{"formula": "W-for-Cu substitution at the (101)[010] symmetric tilt grain boundary in the θ phase CuAl2", "case": "Γ = 1/0.92 atoms/nm²", "xc": "r2SCAN", "remark": "not checked against measurements; a lower structure of the clean boundary exists", "solute-induced change in the work of separation per solute atom in the Rice-Wang model, lowest-energy site on either fracture surface (negative = embrittling) [eV]": 0.04, "change in ideal work of separation per area, solute in its most stable free-surface site on either side [J m⁻²]": 0.01, "E(solute at its most stable site on either fracture surface) − E(solute substituted in bulk CuAl2) [eV]": -0.09}
{"formula": "O vacancy near the interface of amorphous Al2O3 on bixbyite In2O3(001)", "case": "0.0 Å into the amorphous Al2O3 from interface 2, total charge +1, reaction: H in the O vacancy → the vacancy + H on a nearby anion", "xc": "HSE06 + transition-state theory with a kT/h prefactor", "remark": "one path at one site in one model; the products have a lower arrangement; not checked against measurements", "base-10 logarithm of the reverse rate constant (s⁻¹) including zero-point energy at 125 °C": 1.8, "base-10 logarithm of the reverse rate constant (s⁻¹) including zero-point energy at 400 °C": 6.6}
{"formula": "amorphous SiO2 with 4.1 OH per nm²", "case": "reaction O-H* + Ru(acac)2(CO)2 → O-Ru(acac)(CO)2* + Hacac (Ru(acac)2(CO)2 = bis(acetylacetonato)dicarbonylruthenium), 1.45 nm² cell", "xc": "rev-vdW-DF2//r2SCAN+rVV10", "remark": "r2SCAN+rVV10 missed its lab check on barriers; an approximate top, which may be no true saddle; crowded by its periodic images; one patch of a glass that a learned potential made; the saddle may be that of another motion; the slab has a lower form", "activation energy E_a referenced to the adsorbed state [eV]": 1.08, "TS energy relative to separated reactants [eV]": -0.13}
{"formula": "K adatom on free-standing single-layer 1H-MoS2 with a 21.8° tilt boundary of 5- and 7-fold rings containing Mo-Mo bonds", "case": "transition state for permeation through the layer", "xc": "r2SCAN+rVV10", "perpendicular distance from the mid-plane of the sheet [Å]": 0.00, "Bader charge of K [e]": 0.50, "m_Hirshfeld(K) [Bohr magnetons]": 0.00, "net spin magnetization [Bohr magnetons]": 1, "minimum K–Mo distance [Å]": 2.40, "minimum K–S distance [Å]": 2.69}
{"formula": "gas-phase dissociative electron attachment e⁻ + Te(tBu)2 → Te(tBu) + tBu⁻", "xc": "ωB97M-V//ωB97X-D3(BJ)", "remark": "not checked against measurements", "thermodynamic threshold (T = 0 K) [eV]": 2.03}
{"formula": "CH4* dissociation to CH3* + H* on CH3C/Ir(111) with 5.8 CH3C species/nm²", "case": "1.03 nm² of surface per periodic cell", "xc": "RPBE//rev-vdW-DF2", "remark": "the reactant is unbound in this method, so this means little", "activation barrier relative to the adsorbed reactant [eV]": 1.36}
{"formula": "polar orthorhombic (Pca21) ZrO2 with Zn on 3.12% of the cation sites and Mo on 3.12% of the cation sites", "case": "stress-free, one quasi-random Zr30ZnMoO64 cell", "xc": "PBEsol", "remark": "not checked against measurements", "a-axis lattice constant [Å]": 5.254, "b-axis lattice constant [Å]": 5.042, "cell parameter c [Å]": 5.066}
{"formula": "amorphous phase of In-Ga-Zn-O with 3:1:2 cation stoichiometry", "case": "O atom (bonded to 2 In and 1 Ga; 2.58 Å from the defect) at an O vacancy holding two H (charge 0; as two H on metals; the missing O was bonded to 2 In, 1 Ga and 1 Zn; nearest metals In at 2.1 Å, In at 2.1 Å, Ga at 2.3 Å, Zn at 2.8 Å and Ga at 3.3 Å)", "xc": "r2SCAN", "remark": "not checked against measurements; a learned potential made the glass; includes a lasting rearrangement of the glass; with the core hole its sign may differ", "O 1s binding energy shift in the initial-state approximation, relative to the O mean in the pristine film [eV]": 0.33, "O 1s BE shift (initial state only, same atom, defective minus pristine) [eV]": 0.10}
{"formula": "isolated slab with 8 metal-atom layers built from bulk P21/c Hf0.5Zr0.5O2 in the (101) orientation", "case": "Hf and Zr ordered on alternating planes, unpassivated", "xc": "HSE06 on r2SCAN+rVV10 geometries", "remark": "not checked against measurements", "surface energy per unit area (mean of both faces) [J m⁻²]": 1.6, "ΔE vs. bulk monoclinic (P21/c) [meV per cation]": 522.7, "absolute vacuum-level difference between the two surfaces [eV]": 0.01}
{"formula": "gas-phase dissociative ionization e⁻ + SiMe(NMe2)3 → Si(NMe2)3⁺ + CH3 + 2 e⁻", "xc": "B2GP-PLYP-D3(BJ)//ωB97X-D3(BJ)", "remark": "not checked against measurements", "thermodynamic threshold (T = 0 K) [eV]": 8.66}
{"formula": "gaseous InMeCl", "case": "name: chloro(methyl)indium", "xc": "ωB97M-V//ωB97X-D3(BJ)", "weight of In-centered 5s orbitals in the relaxed anion's excess-electron orbital [%]": 33, "weight of In-centered 5p orbitals in the relaxed anion's excess-electron orbital [%]": 25, "weight of C-centered 2p orbitals in the relaxed anion's excess-electron orbital [%]": 24, "weight of Cl-centered 3p orbitals in the relaxed anion's excess-electron orbital [%]": 6, "contribution from outside the free atoms' occupied shells to the extra electron's orbital in the optimised anion [%]": 5, "rms radius of the added electron's orbital at the anion equilibrium geometry [Å]": 2.2}
{"formula": "single Ru atom adsorbed on Pt(100)", "xc": "transition-state theory on PBEsol with r2SCAN+rVV10's prefactor", "remark": "the same calculation in r2SCAN+rVV10 missed its lab check on barriers; the prefactor is assumed, and may be tenfold off", "Γ_ex per path for adatom exchange with a surface atom at 25 °C [s⁻¹]": 2.5e+07, "Γ_ex per path for adatom exchange with a surface atom at 100 °C [s⁻¹]": 2.6e+08, "Γ_ex per path for adatom exchange with a surface atom at 250 °C [s⁻¹]": 3.9e+09, "Γ_ex per path for adatom exchange with a surface atom at 400 °C [s⁻¹]": 1.7e+10}
{"formula": "molybdenum mononitride", "sg": "Pnma", "case": "Al diffusion by exchange with a vacancy, substituting for Mo, with an Mo vacancy partner, cell setting b < c < a", "xc": "r2SCAN", "remark": "not checked against measurements; the perfect host can distort, which makes this less sure; a structure wasn't relaxed in its final electronic state; activation energies built on it missed their lab check", "activation energy for migration in the [010] direction [eV]": 2.77, "upper-bound migration barrier for diffusion in the (100) plane [eV]": 2.88, "upper bound on the 3D migration barrier [eV]": 3.39, "peak energy of the highest impurity–vacancy exchange step, measured from the most strongly bound impurity–vacancy pair [eV]": 1.57}
{"formula": "amorphous HfO2 with 6.7 OH/nm²", "case": "reaction O-H* + Hf(MeCp)2Me2 → O-Hf(MeCp)2Me* + CH4 (Hf(MeCp)2Me2 = dimethylbis(methylcyclopentadienyl)hafnium) at a full inhibitor layer of bis(dimethylamino)dimethylsilane (bound by SiMe2(NMe2)2 + H* → SiC4H12N* + C2H7N; 1.7 per nm²), cell footprint 1.19 nm², gas pressure set to 10 Pa", "xc": "transition-state theory on HSE06-D3(BJ)//r2SCAN+rVV10", "remark": "not checked against measurements; crowded by its periodic images; one patch of a glass that a learned potential made; with estimated vibrations", "Arrhenius activation energy of the surface reaction starting from the adsorbed state at 250 °C [eV]": 1.71, "lg(k/s⁻¹) for the reaction starting from the adsorbed state, 250 °C": -5.2}
{"formula": "4H-silicon carbide", "sg": "P63mc", "case": "complex formed by C on the Si site and the C self-interstitial (C_Si–C_i), 4H polytype, charge +2, on the Si site with 4 C at 1.88 to 1.89 Å, atom: Si with 4 C at 1.87 to 2.03 Å, 3.1 Å from the defect", "xc": "r2SCAN", "ground-state partial charge on silicon from Bader analysis [e]": 2.67, "Bader charge difference Δq of Si (defective minus pristine crystal) [e]": -0.07}
{"formula": "Cl_i in a-In-Ga-Zn-O (In:Ga:Zn = 3:1:1)", "case": "site optimized at q = -1 to chloride, Cl bound to In neighbors at 2.67 Å, 2.85 Å and 2.90 Å, ε_F at the CBM, Cl chemical potential from ½Cl2", "xc": "DD-PBE0", "remark": "a learned potential made the glass; not checked against measurements; one site in one model", "ΔE_f (charge -1) [eV]": -0.67}
{"formula": "wurtzite aluminum nitride", "case": "Ba replacing Al (Ba_Al), charge state -1, free-carrier scattering neglected, defect concentration 1 × 10²⁰ cm⁻³", "xc": "r2SCAN + T-matrix and Boltzmann transport", "remark": "this method missed its lab check on dopants that give free carriers; the defect's scattering is probably a little low", "average inverse relaxation time for phonon-defect scattering at 2 THz (force-constant change ΔK only) [ns⁻¹]": 1.7, "average inverse relaxation time for phonon-defect scattering at 3 THz (force-constant change ΔK only) [ns⁻¹]": 15, "average inverse relaxation time for phonon-defect scattering at 4 THz (force-constant change ΔK only) [ns⁻¹]": 150, "average inverse relaxation time for phonon-defect scattering at 6 THz (force-constant change ΔK only) [ns⁻¹]": 190, "average inverse relaxation time for phonon-defect scattering at 8 THz (force-constant change ΔK only) [ns⁻¹]": 130, "average inverse relaxation time for phonon-defect scattering at 12 THz (force-constant change ΔK only) [ns⁻¹]": 77}
{"formula": "protonolysis reaction ScBr3(g) + HCl(g) → ScBr2Cl(g) + HBr(g)", "xc": "PW6B95-D3(BJ)//ωB97X-D3(BJ)", "remark": "the same calculation in ωB97M-V missed its lab check on transition metals' reaction enthalpies", "reaction enthalpy ΔH_r (298 K) [kJ mol⁻¹]": 1.1}
{"formula": "L21 GaNi2Sc", "case": "geometry optimized at the r²SCAN level", "xc": "PBEsol + Boltzmann transport with a constant mean free path", "remark": "the same calculation in r2SCAN missed its lab check", "295 K Hall concentration (unsigned, from the mean Hall coefficient) [×10²² cm⁻³]": 5.76, "μ_H/λ at 295 K (mean free path λ in nm) [cm²/(V s)]": 1.25}
{"formula": "In silicate In-O bond cleavage by HF (In(OH)2(H2O)-OSi(OH)3 cluster, water as solvent)", "case": "microsolvated by 3 extra waters, 1 mol/L etchant, metal binds the entering ligand first", "xc": "ωB97M-V/SMD//B3LYP-D4", "remark": "this method missed its lab check; includes the metal's uptake of water; the metal may hold too few waters; forms with a further bridge, which can be much lower, were left out", "E_elec(PC) rel. to isolated reactants [kJ mol⁻¹]": -111.4}
{"formula": "amorphous Ga-Zn oxide (Ga:Zn = 2:1)", "case": "Ga atom (neighbours O at 1.83, 1.87, 1.89 and 1.96 Å; nearest metal Zn at 2.76 Å; 1.63 Å from the defect) at an O vacancy (charge +1; the missing O was bonded to 3 Ga; nearest metals Ga at 1.6 Å, Ga at 1.8 Å, Ga at 1.9 Å, Ga at 3.3 Å and Zn at 3.5 Å)", "xc": "LAK on r2SCAN geometries", "remark": "a learned potential made the glass; it may ionize in a larger cell; this form is never the stable one in HSE06", "integrated s spin density within the atom's PAW sphere [electrons]": 0.023, "n_p↑ − n_p↓ within the atomic PAW sphere [electrons]": 0.023, "d contribution to the atomic spin moment inside the PAW sphere [electrons]": 0.008}
{"formula": "Ge at the Σ7 (21-30)[0001] symmetric tilt grain boundary in hcp Ru", "case": "one solute atom per 0.61 nm²", "xc": "r2SCAN", "remark": "only its sign was checked against measurements; the host has moments that may be an artifact", "solute-induced change in the work of separation per solute atom in the Rice-Wang model, lowest-energy site on either fracture surface (negative = embrittling) [eV]": -1.18, "change in ideal work of separation per area, solute in its most stable free-surface site on either side [J m⁻²]": -0.31}
{"formula": "bare Mo(110)", "case": "reaction Mo(CO)6 → Mo(CO)5* + CO* at a full inhibitor layer of 1-octanethiol (bound by OctSH → C8H17S* + ½ H2; 5.9 per nm²), 1.54 nm² cell, gas at 10 Pa", "xc": "transition-state theory on r2SCAN+rVV10", "remark": "not checked against measurements; from a constrained structure, not a true saddle; the final products' energy is unknown; the inhibitors move aside, over an unknown barrier; the top may be a constrained point on the way into the layer; with estimated vibrations", "log10 of the net turnover frequency in s⁻¹ at 150 °C, neglecting competing reactions": -72.6, "log10 of the net turnover frequency in s⁻¹ at 250 °C, neglecting competing reactions": -58.8, "log10 of the net turnover frequency in s⁻¹ at 350 °C, neglecting competing reactions": -49.4}
{"formula": "gaseous HfEt", "xc": "PBE0-D3(BJ)", "R(Hf-C), central atom-ligand [Å]": 2.129, "IAO atomic charge at the Hf center [e]": 0.30, "Bader partial charge on the Hf centre [e]": 0.52}